Computed values

| Formula | System | Method | Mean length of the O-Ru bonds to the surface [Å] | Mean length of the C-Ru bonds to the surface [Å] | Mean Bader charge of a molecule's largest adsorbed fragment [e] | Change in the cell's dipole moment from the uninhibited surface (positive if its positive end points outward) [e Å] |
|---|---|---|---|---|---|---|
| bare Ru(0001) | full inhibitor layer of phenylphosphonic acid (bound by PhPO3H2 → PC6H6O3* + ½ H2), 1.57 nm² cell, 1.9 molecules per nm² | r2SCAN+rVV10 | 2.13 | 2.23 | -1.18 | 1.23 |